Formula	Symmetry	Case	Functional	Nearest-neighbour distance dNN of Ar (neighbour: In), charge 0 [Å]
zinc-blende InAs	F-43m	interstitial Ar	HSE06	2.81